Relaxed structures from a DFT study of randomly placed F atoms on N sites in Ta2N (P-3m1); 3.0 per 100 lattice sites, or 9% of the N sites

They can include metastable forms, forms that only their symmetry keeps from distorting, and reference structures, such as a clean host or a free molecule. Many lattices were held, and may come from another functional. Learned potentials proposed many of the starting structures, and made any amorphous part.

A periodic cell (6 F, 60 N and 132 Ta atoms), relaxed in PBEsol with the lattice free:
198
Lattice="6.1455 -5.3132 9.713 9.2844 10.6779 -0.0134 -7.7179 7.9797 9.7422" pbc="T T T"
Ta 0.084 1.795 1.089
Ta 7.87 9.787 1.1
Ta 4.665 4.465 1.188
Ta 6.197 7.159 1.161
Ta 7.961 11.738 3.23
Ta 9.331 8.877 3.435
Ta 6.012 8.752 3.534
Ta 4.661 0.908 3.601
Ta 1.594 0.953 3.593
Ta 0.08 3.568 3.619
Ta 3.155 3.583 3.575
Ta 6.203 3.558 3.569
Ta 1.55 6.227 3.598
Ta 4.632 6.188 3.57
Ta 7.702 6.257 3.58
Ta 3.01 8.849 3.632
F 7.616 9.887 4.297
F 6.189 12.327 4.317
N 3.105 0.001 4.836
N 1.677 2.74 4.808
N 4.671 2.693 4.818
N 3.102 5.337 4.827
N 6.191 5.312 4.792
N 9.231 5.33 4.788
N 4.556 7.953 4.839
N 10.802 8.037 4.779
N 0.002 5.349 4.859
N 1.495 7.97 4.863
N 2.998 10.624 4.854
F -1.658 2.183 5.924
F 6.37 10.798 5.923
F 8.823 10.814 5.888
Ta 9.285 7.108 6.002
Ta 12.363 7.129 6.041
Ta 1.537 -0.899 6.064
Ta 4.633 -0.887 6.086
Ta 3.179 1.765 6.073
Ta 6.195 1.783 6.069
Ta -1.56 4.44 6.086
Ta 4.637 4.443 6.069
Ta 1.568 4.517 6.096
Ta 7.718 4.481 6.064
Ta 6.076 7.037 6.085
Ta -0.023 7.095 6.115
Ta 3.031 7.083 6.105
Ta 1.474 9.731 6.105
Ta 4.514 9.716 6.106
Ta 2.964 12.391 6.111
Ta 4.639 15.178 6.084
Ta 0.349 1.974 6.224
Ta 7.639 9.212 6.432
Ta 5.632 12.696 6.44
Ta 10.62 6.359 8.286
Ta 3.065 -1.778 8.435
Ta 6.211 -1.708 8.434
Ta 7.716 0.935 8.445
Ta 7.662 6.326 8.428
Ta 14.037 6.321 8.355
Ta 3.174 14.168 8.436
Ta 1.533 0.879 8.521
Ta 4.627 0.914 8.462
Ta -0.013 3.543 8.536
Ta 3.053 3.559 8.477
Ta 6.151 3.592 8.458
Ta 9.248 3.607 8.46
Ta -4.609 6.201 8.483
Ta -1.541 6.193 8.464
Ta 1.523 6.22 8.506
Ta 4.596 6.237 8.486
Ta -3.054 8.885 8.479
Ta -0.006 8.874 8.497
Ta 3.063 8.882 8.476
Ta -1.514 11.544 8.463
Ta 1.544 11.533 8.49
Ta 0.041 14.184 8.462
Ta -3.091 3.549 8.61
Ta 6.119 8.89 8.614
Ta 9.241 8.906 8.575
Ta 4.603 11.535 8.627
Ta 7.701 11.546 8.689
N 4.669 -2.603 9.613
N 7.79 -2.594 9.638
N 3.115 -0.007 9.71
N 6.181 0.026 9.693
N 9.255 0.016 9.673
N 4.617 2.675 9.696
N 7.69 2.692 9.682
N 10.801 2.74 9.67
N -0.015 5.339 9.746
N 3.068 5.32 9.718
F 11.906 5.292 9.697
N 6.163 5.357 9.689
N 9.249 5.363 9.686
N -4.596 7.991 9.708
N -1.544 7.967 9.717
N 1.532 7.998 9.728
N 10.841 7.971 9.718
N -3.063 10.663 9.71
N -0.004 10.66 9.725
N -1.518 13.321 9.699
N 1.579 13.328 9.699
N 0.037 15.966 9.671
N 3.127 15.971 9.676
N -1.539 2.692 9.812
N 1.546 2.658 9.754
N -3.087 5.368 9.766
N 4.554 7.969 9.776
N 7.693 7.998 9.81
N 3.019 10.627 9.778
N 6.14 10.641 9.842
N 9.309 10.67 9.793
N 4.628 13.343 9.818
Ta 12.485 7.155 10.838
Ta 4.659 -0.888 10.935
Ta 7.722 -0.861 10.93
Ta 6.167 1.785 10.937
Ta 9.234 1.783 10.896
Ta 4.622 4.432 10.941
Ta 7.67 4.444 10.931
Ta -6.136 7.109 10.926
Ta 10.857 9.762 10.947
Ta -0.002 12.452 10.949
Ta 1.581 15.104 10.911
Ta 0.009 1.766 10.994
Ta 3.101 1.77 10.958
Ta 1.541 4.436 10.973
Ta -1.546 4.453 10.999
Ta -3.081 7.121 10.977
Ta -0.016 7.108 10.981
Ta 3.043 7.079 10.976
Ta 6.144 7.092 10.98
Ta 9.29 7.092 10.955
Ta -4.603 9.771 10.954
Ta -1.544 9.767 10.956
Ta 1.501 9.753 10.98
Ta 4.586 9.756 11
Ta 7.737 9.777 11.008
Ta 3.069 12.438 10.985
Ta 6.193 12.444 10.999
Ta 4.645 15.131 10.982
Ta 10.635 4.346 11.131
Ta 3.062 -1.679 13.222
Ta 1.502 0.878 13.343
Ta 4.619 0.883 13.331
Ta 3.06 3.558 13.325
Ta 6.118 3.562 13.326
Ta -4.65 6.24 13.337
Ta 1.523 6.222 13.347
Ta 4.589 6.233 13.331
Ta 7.625 6.247 13.326
Ta 10.561 6.171 13.268
Ta 3.062 8.891 13.346
Ta 6.139 8.905 13.328
Ta 1.53 11.547 13.321
Ta 7.699 11.563 13.335
Ta 3.073 14.219 13.325
Ta 6.169 14.234 13.346
Ta -0.021 3.556 13.352
Ta -1.554 6.22 13.353
Ta -0.006 8.883 13.357
Ta 9.248 8.879 13.354
Ta 4.612 11.565 13.351
N 7.669 8.033 14.545
N 9.23 10.677 14.541
N 3.063 0.011 14.551
N -1.558 2.657 14.577
N 1.529 2.659 14.571
N 4.59 2.658 14.563
N -3.111 5.339 14.573
N -0.018 5.327 14.586
N 3.064 5.332 14.57
N 6.119 5.332 14.57
N -1.555 7.983 14.588
N 1.535 8.002 14.581
N 4.614 8.009 14.565
N 0.006 10.672 14.581
N 3.059 10.673 14.571
N 6.166 10.666 14.578
N 4.62 13.348 14.556
Ta -0.022 1.78 15.81
Ta 3.065 1.788 15.81
Ta -1.564 4.43 15.823
Ta 1.529 4.439 15.8
Ta 4.589 4.434 15.809
Ta -0.002 7.099 15.804
Ta 3.076 7.114 15.801
Ta 6.123 7.111 15.8
Ta 1.534 9.775 15.817
Ta 4.616 9.798 15.803
Ta 7.723 9.778 15.794
Ta 3.085 12.452 15.777
Ta 6.165 12.455 15.786
Ta 4.648 11.446 18.085
Ta 0.057 3.574 18.166
Ta 1.578 6.257 18.159
Ta 3.079 8.901 18.195
Ta 7.727 11.565 18.173
N -1.492 2.684 19.351

A periodic cell (6 F, 60 N and 132 Ta atoms), relaxed in PBEsol with the lattice free:
198
Lattice="10.7527 8.0113 -0.006 -4.6195 8.0196 9.7495 7.6727 -8.0076 9.7259" pbc="T T T"
Ta 2.965 1.6 1.346
Ta 7.693 4.446 1.25
Ta 9.24 7.11 1.26
Ta 4.692 4.65 1.392
Ta 3.059 -1.787 3.625
Ta 1.508 0.887 3.635
Ta 4.576 0.898 3.624
Ta 7.645 0.904 3.591
Ta 3.045 3.52 3.62
Ta 6.109 3.563 3.64
Ta 9.168 3.574 3.633
Ta 7.632 6.245 3.622
Ta 10.718 6.259 3.63
Ta 9.181 8.901 3.624
Ta -0.035 3.521 3.652
Ta 4.544 6.208 3.656
N 7.655 2.67 4.848
N 10.738 2.692 4.847
N 12.289 5.353 4.848
N 4.578 -2.678 4.861
N 3.046 0.003 4.861
N 6.132 0.011 4.855
N 1.516 2.645 4.89
N 4.587 2.654 4.875
N -0.031 5.309 4.908
N 3.012 5.3 4.859
N 6.122 5.357 4.868
N 9.181 5.364 4.86
N 7.646 8.009 4.866
N 10.705 8.005 4.876
N 4.501 8.092 4.86
N 9.202 10.656 4.894
Ta 6.125 -3.561 6.054
Ta 4.608 -0.876 6.084
Ta 7.669 -0.88 6.085
Ta -0.026 1.761 6.138
Ta 3.063 1.762 6.124
Ta 6.139 1.782 6.105
Ta 9.178 1.787 6.077
Ta -1.575 4.423 6.12
Ta 1.509 4.44 6.117
Ta 4.597 4.435 6.068
Ta 7.661 4.461 6.091
Ta 10.747 4.456 6.066
Ta 3.059 7.062 6.127
Ta 6.098 7.137 6.102
Ta 9.17 7.117 6.121
Ta 12.262 7.133 6.102
Ta 7.633 9.789 6.109
Ta 12.158 1.777 6.183
Ta 13.793 4.583 6.185
Ta -0.086 7.067 6.158
Ta 4.606 9.767 6.224
Ta 7.701 -4.606 8.372
Ta 9.355 -1.776 8.403
Ta 6.056 -1.722 8.37
Ta 7.699 0.719 8.43
Ta 5.952 3.632 8.355
Ta 9.365 3.604 8.361
Ta 0.012 8.755 8.445
Ta 3.074 -1.777 8.493
Ta 12.339 -1.797 8.484
Ta 1.542 0.871 8.485
Ta 4.627 0.907 8.528
Ta 10.787 0.934 8.464
Ta 13.851 0.923 8.481
Ta 16.921 0.879 8.544
Ta -0.007 3.543 8.497
Ta 3.04 3.553 8.497
Ta 12.332 3.587 8.498
Ta 15.403 3.587 8.508
Ta -1.552 6.182 8.487
Ta 1.537 6.206 8.486
Ta 4.584 6.244 8.482
Ta 7.665 6.216 8.488
Ta 10.761 6.247 8.479
Ta 6.139 8.898 8.506
Ta 9.202 8.894 8.499
Ta 4.615 11.582 8.547
Ta 7.668 11.561 8.492
Ta 6.13 14.237 8.488
Ta 3.064 8.9 8.563
F 7.612 3.079 9.643
N 6.164 -5.303 9.748
N 9.264 -5.347 9.742
N 10.813 -2.784 9.696
N 4.673 -2.656 9.738
N 3.058 -0.003 9.744
N 6.17 -0.03 9.749
N 9.249 -0.01 9.653
N 12.34 0.02 9.684
N 15.368 0.01 9.734
N 1.526 2.647 9.734
N 10.776 2.685 9.69
N 13.847 2.684 9.732
N -0.002 5.322 9.733
N 3.08 5.339 9.735
N 6.163 5.313 9.734
N 9.189 5.296 9.708
N 12.283 5.37 9.733
N -1.539 7.957 9.727
N 4.619 8.006 9.746
N 7.676 7.998 9.724
N 10.765 8.007 9.725
N 6.144 10.674 9.748
N 9.208 10.67 9.716
N 7.66 13.333 9.726
F 7.401 -2.877 9.772
N 13.856 -2.582 9.764
N 4.616 2.67 9.756
N 1.53 7.981 9.754
N 3.11 10.665 9.81
N 4.618 13.367 9.776
N 6.165 15.978 9.757
F -0.259 10.868 9.9
Ta 10.778 -0.927 10.813
Ta 12.312 1.794 10.938
Ta 9.224 7.129 10.947
Ta 7.674 -6.23 10.954
Ta 9.353 -3.624 11.034
Ta 4.634 -0.909 10.965
Ta 13.846 -0.822 11.001
Ta 9.331 1.741 10.958
Ta 3.057 1.776 10.968
Ta 15.355 1.781 10.986
Ta -1.537 4.424 10.959
Ta 1.538 4.433 10.955
Ta 4.638 4.436 10.973
Ta 10.737 4.437 10.954
Ta 13.807 4.455 10.957
Ta -3.087 7.071 10.993
Ta 0 7.104 10.97
Ta 3.082 7.087 10.977
Ta 6.15 7.129 10.978
Ta 12.288 7.117 10.992
Ta 1.628 9.717 11.044
Ta 4.643 9.78 11.003
Ta 7.689 9.779 10.964
Ta 10.747 9.78 10.954
Ta 6.156 12.439 11.013
Ta 7.753 -0.692 11.052
Ta 6.078 1.743 11.054
Ta 5.957 -3.673 11.175
Ta 7.718 4.617 11.16
Ta 10.623 0.589 13.015
Ta 0.092 3.682 13.223
Ta 9.187 8.79 13.242
Ta 9.152 -1.9 13.318
Ta 4.589 0.903 13.331
Ta 7.581 0.887 13.303
Ta 12.355 3.696 13.252
Ta 4.576 6.273 13.334
Ta 7.555 11.655 13.288
Ta 6.131 -1.789 13.396
Ta 1.512 0.921 13.37
Ta 13.755 0.911 13.377
Ta 3.06 3.584 13.35
Ta 6.105 3.604 13.396
Ta 9.125 3.639 13.362
Ta 15.322 3.558 13.428
Ta 10.736 6.235 13.396
Ta 1.516 6.263 13.362
Ta 7.645 6.288 13.412
Ta 13.827 6.257 13.353
Ta 6.141 8.944 13.375
F 10.942 2.355 14.152
N 4.569 -2.657 14.628
N 3.079 -0.003 14.591
N 6.105 -0.01 14.6
N 1.478 2.692 14.58
N 4.582 2.678 14.581
N 7.681 2.66 14.569
N 13.697 2.665 14.609
N 3.051 5.373 14.583
N 6.09 5.387 14.593
N 9.195 5.401 14.638
N 12.264 5.359 14.625
N 4.579 8.029 14.584
N 7.67 8.093 14.635
N 10.717 8.078 14.601
F 9.532 10.556 14.604
F 9.626 0.676 14.877
Ta 3.076 1.785 15.824
Ta 6.118 1.776 15.791
Ta 13.754 4.441 15.843
Ta 4.562 4.471 15.799
Ta 7.638 4.53 15.826
Ta 12.298 7.151 15.833
Ta 4.573 -0.889 15.867
Ta 10.698 4.589 15.949
Ta 6.096 7.136 15.852
Ta 9.191 7.213 15.854
Ta 10.945 9.718 16.016
Ta 8.993 2.112 16.201
Ta 6.022 3.601 18.087
Ta 10.768 6.277 18.234
Ta 4.624 0.871 18.253
Ta 9.338 3.649 18.329

A periodic cell (6 F, 60 N and 132 Ta atoms), relaxed in PBEsol with the lattice free:
198
Lattice="10.745 8.0103 -0.0073 -4.6214 8.0241 9.7542 7.6654 -8.0058 9.7205" pbc="T T T"
Ta 7.689 4.451 1.249
Ta 4.675 4.556 1.294
Ta 9.224 7.102 1.27
Ta 2.851 1.556 1.439
Ta 3.051 -1.786 3.635
Ta 4.57 0.885 3.642
Ta 7.641 0.907 3.593
Ta -0.041 3.52 3.636
Ta 3.035 3.502 3.602
Ta 6.102 3.555 3.632
Ta 9.157 3.579 3.638
Ta 4.54 6.172 3.583
Ta 7.62 6.241 3.625
Ta 10.695 6.254 3.641
Ta 9.162 8.89 3.637
Ta 1.479 0.868 3.705
N 7.647 2.671 4.849
N 2.999 5.309 4.836
N 4.481 8.066 4.827
N 4.581 -2.673 4.868
N 3.038 0 4.886
N 6.133 0.009 4.857
N 1.504 2.652 4.896
N 4.573 2.658 4.871
N 10.723 2.699 4.851
N -0.042 5.291 4.896
N 6.1 5.36 4.853
N 9.163 5.361 4.874
N 12.255 5.357 4.866
N 7.62 8.003 4.87
N 10.667 7.983 4.903
N 9.179 10.657 4.88
Ta 4.566 4.453 6.039
Ta 6.129 -3.561 6.064
Ta 4.6 -0.872 6.08
Ta 7.671 -0.879 6.078
Ta -0.042 1.763 6.14
Ta 3.055 1.773 6.132
Ta 6.128 1.784 6.102
Ta 9.169 1.788 6.08
Ta -1.588 4.411 6.115
Ta 1.499 4.441 6.117
Ta 10.713 4.449 6.099
Ta 7.633 4.456 6.093
Ta -0.115 7.04 6.138
Ta 3.029 7.089 6.108
Ta 6.069 7.138 6.094
Ta 9.14 7.114 6.132
Ta 12.239 7.13 6.122
Ta 7.608 9.787 6.104
Ta 12.164 1.79 6.162
Ta 13.777 4.569 6.164
Ta 4.578 9.789 6.194
Ta 5.906 3.686 8.318
Ta 7.694 -4.584 8.427
Ta 9.329 -1.86 8.361
Ta 6.05 -1.758 8.375
Ta 7.705 0.729 8.417
Ta 9.325 3.591 8.4
Ta 0.024 8.728 8.392
Ta 3.078 -1.767 8.491
Ta 12.329 -1.796 8.459
Ta 1.546 0.885 8.494
Ta 4.625 0.919 8.527
Ta 10.773 0.931 8.452
Ta 13.837 0.929 8.478
Ta -0.002 3.557 8.502
Ta 3.032 3.57 8.497
Ta 12.336 3.59 8.482
Ta 15.412 3.6 8.514
Ta -1.55 6.18 8.503
Ta 1.523 6.219 8.493
Ta 7.651 6.22 8.495
Ta 4.555 6.262 8.469
Ta 10.749 6.256 8.495
Ta 6.132 8.901 8.503
Ta 9.198 8.902 8.503
Ta 4.628 11.588 8.532
Ta 7.672 11.562 8.49
Ta 6.131 14.229 8.493
Ta 16.911 0.861 8.556
Ta 3.052 8.917 8.562
N 9.231 -0.079 9.605
N 9.279 -5.396 9.697
N 6.149 -5.349 9.741
N 10.79 -2.787 9.658
N 13.85 -2.581 9.745
N 3.063 0.002 9.744
N 6.183 -0.025 9.733
N 12.322 0.011 9.663
N 15.351 0.01 9.737
N 1.525 2.659 9.745
N 4.636 2.681 9.749
N 10.795 2.698 9.663
N 13.841 2.696 9.727
F 7.398 3.006 9.693
N 0 5.329 9.746
N 6.145 5.325 9.737
N 9.182 5.309 9.71
N 3.07 5.352 9.741
N 12.281 5.37 9.734
N -1.534 7.987 9.746
N 4.609 8.016 9.743
N 7.667 8.007 9.727
N 10.758 8.017 9.729
N 6.136 10.686 9.744
N 9.203 10.675 9.728
N 7.654 13.324 9.732
N 4.663 -2.647 9.762
N 1.511 8.019 9.772
N 3.112 10.69 9.792
N 4.608 13.371 9.775
N 6.161 15.963 9.777
F -0.321 10.396 9.866
F 7.458 -2.26 9.994
Ta 10.757 -0.954 10.777
Ta 9.332 1.778 10.938
Ta 12.3 1.784 10.921
Ta 9.216 7.132 10.947
Ta 7.658 -6.262 10.966
Ta 9.317 -3.669 10.967
Ta 4.636 -0.887 10.968
Ta 13.828 -0.841 10.98
Ta 3.07 1.786 10.967
Ta 15.345 1.779 10.976
Ta -1.533 4.431 10.969
Ta 1.538 4.443 10.969
Ta 4.623 4.444 10.972
Ta 10.729 4.438 10.951
Ta 13.812 4.468 10.955
Ta -3.1 7.057 11.02
Ta -0.005 7.111 10.982
Ta 3.067 7.113 10.974
Ta 6.138 7.132 10.975
Ta 12.284 7.126 10.99
Ta 1.625 9.78 11.047
Ta 4.634 9.79 10.997
Ta 7.674 9.782 10.964
Ta 10.746 9.786 10.959
Ta 6.145 12.45 11.015
Ta 6.091 -3.653 11.068
Ta 6.107 1.754 11.097
Ta 7.718 4.603 11.143
Ta 7.799 -0.519 11.174
Ta 10.609 0.557 12.959
Ta 9.178 8.836 13.247
Ta 9.141 -1.914 13.305
Ta 0.052 3.677 13.253
Ta 12.34 3.706 13.251
Ta 4.57 6.279 13.334
Ta 13.813 6.272 13.346
Ta 7.547 11.667 13.307
Ta 6.116 -1.782 13.383
Ta 1.514 0.937 13.372
Ta 4.575 0.913 13.351
Ta 7.576 0.922 13.423
Ta 13.735 0.901 13.362
Ta 3.052 3.589 13.353
Ta 6.104 3.616 13.398
Ta 15.326 3.567 13.361
Ta 9.141 3.652 13.354
Ta 1.509 6.261 13.37
Ta 7.641 6.302 13.398
Ta 10.728 6.26 13.386
Ta 6.133 8.96 13.373
F 10.941 2.313 14.101
N 4.564 -2.663 14.605
N 3.073 0.012 14.607
N 6.069 -0.019 14.617
N 1.489 2.702 14.589
N 4.577 2.693 14.581
N 7.673 2.727 14.597
N 13.709 2.674 14.574
N 3.054 5.368 14.59
N 6.084 5.401 14.588
N 9.193 5.413 14.622
N 12.255 5.372 14.606
N 4.573 8.038 14.584
N 7.672 8.106 14.624
N 10.715 8.093 14.597
F 9.565 10.514 14.695
F 9.525 0.697 14.764
Ta 6.102 1.784 15.798
Ta 13.745 4.442 15.823
Ta 4.57 4.475 15.813
Ta 7.637 4.551 15.822
Ta 12.297 7.147 15.831
Ta 6.103 7.152 15.834
Ta 9.192 7.222 15.845
Ta 4.562 -0.903 15.868
Ta 3.093 1.794 15.864
Ta 10.7 4.587 15.918
Ta 10.994 9.7 16.048
Ta 8.996 2.098 16.183
Ta 6.115 3.567 18.105
Ta 4.618 0.844 18.245
Ta 10.765 6.293 18.221
Ta 9.338 3.68 18.301

A periodic cell (6 F, 60 N and 132 Ta atoms), relaxed in PBEsol with the lattice free:
198
Lattice="-6.1589 5.3281 9.7298 -10.771 -7.9528 -4.8815 3.124 -10.6666 9.7631" pbc="T T T"
Ta -10.762 -9.742 -1.251
Ta -12.328 -7.089 -1.281
Ta -9.244 -7.111 -1.285
Ta -7.696 -4.494 -1.239
Ta -4.596 -4.491 -1.216
N -12.337 -5.322 -0.071
N -9.243 -10.62 0.039
N -10.791 -7.962 -0.02
N -7.702 -7.971 0.006
N -9.251 -5.342 -0.043
N -6.15 -5.348 0.007
N -4.63 -2.693 0.002
Ta -6.137 -8.882 1.246
Ta -9.248 -8.827 1.25
Ta -10.799 -6.182 1.199
Ta -7.711 -6.202 1.231
Ta -4.616 -6.226 1.228
Ta -9.254 -3.577 1.202
Ta -6.168 -3.567 1.245
Ta -3.091 -3.576 1.233
Ta -1.545 -0.895 1.213
Ta -7.716 -11.514 1.257
Ta -4.555 -0.979 1.303
Ta -11.124 -4.232 3.348
Ta -9.151 -7.162 3.548
Ta -13.927 -4.358 3.534
Ta -9.206 -12.405 3.614
Ta -7.652 -9.761 3.605
Ta -10.737 -9.742 3.618
Ta -12.296 -7.058 3.623
Ta -6.123 -7.063 3.611
Ta -3.052 -7.065 3.622
Ta -7.582 -4.4 3.577
Ta -4.572 -4.422 3.619
Ta -1.518 -4.407 3.606
Ta -9.233 -1.839 3.624
Ta -3.084 -1.763 3.614
Ta -4.635 0.891 3.644
Ta -7.667 -15.056 3.661
Ta -6.157 -12.412 3.686
Ta -4.602 -9.72 3.659
Ta -6.146 -1.754 3.653
F -9.669 -5.153 4.553
N -7.625 -7.965 4.848
N -10.699 -7.94 4.821
N -12.315 -5.297 4.825
N -6.132 -15.952 4.887
N -10.739 -13.277 4.859
N -7.692 -13.284 4.892
N -4.562 -13.306 4.885
N -9.186 -10.627 4.859
N -6.147 -10.615 4.887
N -3.051 -10.612 4.874
N -4.587 -7.951 4.864
N -13.85 -7.889 4.862
N -1.516 -7.937 4.858
N -6.105 -5.308 4.876
N -3.056 -5.291 4.871
N -0.005 -5.308 4.888
N -10.713 -2.731 4.875
N -7.682 -2.685 4.876
N -4.6 -2.664 4.883
N -13.947 -2.644 4.872
N -1.543 -2.65 4.871
N -9.259 0.035 4.881
N -6.159 0.002 4.89
N -3.081 0.006 4.873
F -14.921 -5.534 5.165
Ta -12.328 -3.535 6.025
Ta -7.692 -16.825 6.106
Ta -9.218 -14.173 6.122
Ta -6.138 -14.176 6.12
Ta -10.742 -11.496 6.077
Ta -7.672 -11.51 6.134
Ta -4.574 -11.518 6.081
Ta -12.208 -8.869 6.096
Ta -6.115 -8.858 6.108
Ta -9.158 -8.826 6.069
Ta -3.062 -8.828 6.087
Ta 0 -8.82 6.092
Ta -7.579 -6.245 6.147
Ta -4.566 -6.192 6.123
Ta -1.529 -6.19 6.131
Ta 1.542 -6.207 6.14
Ta -6.157 -3.557 6.141
Ta -3.075 -3.524 6.132
Ta -0.003 -3.54 6.129
Ta -15.457 -3.441 6.146
Ta -13.879 -0.853 6.078
Ta -10.788 -0.867 6.09
Ta -7.697 -0.903 6.098
Ta -4.621 -0.881 6.113
Ta -1.55 -0.882 6.129
Ta -6.159 1.784 6.086
Ta -3.091 1.792 6.098
Ta -1.523 -11.401 6.158
Ta -10.686 -6.248 6.161
Ta -9.179 -3.531 6.185
Ta -3.128 -14.176 6.261
Ta -13.408 -6.368 6.387
Ta -10.515 -9.617 8.341
Ta -11.069 -4.369 8.307
Ta -1.389 -9.765 8.367
Ta -4.656 -9.731 8.364
Ta -13.934 -9.639 8.413
Ta -4.642 0.874 8.42
Ta -6.253 3.607 8.438
Ta -10.752 -15.069 8.502
Ta -7.646 -15.107 8.463
Ta -3.03 -12.577 8.454
Ta -9.21 -12.41 8.474
Ta -6.063 -12.436 8.486
Ta -7.598 -9.757 8.515
Ta 1.559 -9.749 8.519
Ta -9.139 -7.142 8.504
Ta -6.103 -7.07 8.524
Ta -3.025 -7.113 8.514
Ta 0.037 -7.094 8.521
Ta -15.386 -7.046 8.526
Ta -13.89 -4.416 8.518
Ta -7.554 -4.413 8.457
Ta -4.553 -4.413 8.498
Ta -1.504 -4.43 8.488
Ta -12.342 -1.776 8.458
Ta -9.235 -1.841 8.504
Ta -3.038 -1.751 8.522
Ta -6.118 -1.742 8.518
Ta -7.674 0.889 8.523
Ta 0 -12.437 8.557
Ta -12.249 -7.143 8.662
N -7.63 -13.35 9.663
N -4.568 -13.349 9.744
N -10.811 -13.185 9.689
N -6.034 -10.674 9.731
F -11.82 -10.613 9.736
N -9.191 -10.65 9.72
N -4.531 -8.034 9.724
N -1.525 -8.041 9.738
N -6.096 -5.307 9.741
N -3.036 -5.298 9.739
F -9.647 -5.176 9.708
N -10.758 -2.722 9.727
N -7.67 -2.671 9.722
N -1.513 -2.67 9.716
N -9.227 -0.014 9.725
N -7.707 2.66 9.719
N -0.008 -10.651 9.77
N 3.094 -10.656 9.751
F -3.034 -10.266 9.832
N -13.847 -7.985 9.783
N -10.685 -8.042 9.809
N -7.601 -7.985 9.761
N 1.549 -7.998 9.764
N -12.259 -5.337 9.822
N -4.59 -2.641 9.752
N -6.112 0.026 9.76
Ta -9.213 -14.182 10.846
Ta -7.616 -11.59 10.909
Ta -9.139 -8.868 10.978
Ta -6.036 -8.919 10.953
Ta -0.006 -8.891 10.997
Ta -4.547 -6.175 10.986
Ta -1.506 -6.161 10.998
Ta -6.131 -3.544 10.97
Ta -3.05 -3.519 10.973
Ta -7.675 -0.885 10.961
Ta -4.562 -0.849 10.987
Ta -6.245 1.764 11.028
Ta -4.656 -11.664 11.093
Ta -12.308 -8.831 11.07
Ta -7.516 -6.271 11.053
Ta -9.18 -3.447 11.074
Ta -10.515 -11.604 11.152
Ta -3.035 -8.603 11.203
Ta -10.816 -6.351 11.158
Ta -7.653 -10.076 13.173
Ta -9.289 -7.004 13.329
Ta -6.063 -6.998 13.271
Ta -1.564 -4.505 13.267
Ta -12.311 -12.398 13.369
Ta -9.244 -12.438 13.426
Ta -4.598 -9.765 13.427
Ta -10.707 -9.74 13.416
Ta -7.674 -4.413 13.391
Ta -4.575 -4.381 13.374
Ta -6.168 -1.733 13.356
Ta -3.049 -7.087 13.48
F -7.563 -8.426 14.55
N -4.649 -7.981 14.623
N -1.497 -7.989 14.64
N -6.126 -5.3 14.607
N -3.074 -5.235 14.646
N -4.6 -2.617 14.598
N -9.165 -10.588 14.668
Ta -1.515 -6.15 15.823
Ta -4.635 -6.229 15.852
Ta -3.188 -3.549 15.941
Ta -6.002 -8.924 16.017
